Computed values

PBE+D3 predicts that a two-dimensional (2D) nanosheet of BiSbS3 (R3m) (1-layer slab) (remark: doubtful) has a valence band maximum below the vacuum level of 6.05 eV.